formula & space group & case & functional & remark & result \\
\hline
Pt4Ge3Si3 & Pm, #6 & under +6.75% shear between [100] and [001] & DFT-PBE & - & electronic density of states near the Fermi level (within about 0.4 eV) 0.261 states/eV per atom \\
Ca2FeI6 & Fm-3m, #225 & - & SevenNet-l3i5 (machine-learned potential) & without LO-TO splitting & highest phonon wavenumber at q = 0 (without LO–TO splitting) 171 cm^-1 \\
Ga3AlP4 & Pmm2 & -1% uniaxial strain along [001] & GLLB-SC & - & calculated E_gap 2.55 eV \\
WSTe & P63mc & - & PBE+D3(BJ) & - & atomic volume 20.4 Å³/atom \\
ZrNb3C4 & R-3m & - & DFT-r2SCAN & - & E_f -0.80 eV atom⁻¹ \\
Ca3Au8 & Im-3m & - & DFT (LDA) & - & calculated E_gap 0.00 eV \\
GaAl3N4 & Cm & - & SCAN & - & average electron effective mass 0.28 m_0 \\
TiSnS3Se & P3m1, #156 & - & rVV10 & - & Voigt–Reuss–Hill shear modulus 20.12 GPa; aggregate Young's modulus Y (VRH) 51.14 GPa; elastic stiffness c11 117.5 GPa; elastic stiffness c12 31.20 GPa; elastic stiffness c13 13.53 GPa; elastic stiffness c33 38.22 GPa \\
Cu3PdN & Pm-3m & +3% biaxial strain in the (110) plane, other dimensions held & DFT-PBE & - & electronic density of states near the Fermi level (within about 0.2 eV) 0.123 states/eV per atom; E_strained − E_unstrained 21.10 meV atom⁻¹; ⟨σ_∥⟩ (tension positive) 9.052 GPa \\
BaSnZr2O6 & P4/mmm, #123 & - & PBE0@PBE & - & calculated E_gap 4.57 eV \\
FeNiB & Fmmm, #69 & - & DFT-PBEsol & - & longest Fe–neighbour distance in the first coordination sphere 2.656 angstrom \\
MnFePdCo & P4mm & - & DFT-PBEsol & - & electronic density of states near the Fermi level (within about 0.2 eV) 0.767 states/eV per atom; Fermi velocity averaged over the Fermi surface 2.927 10⁵ m/s; DOS spin polarization near E_F -49.89 %; maximum local spin moment 3.337 μB \\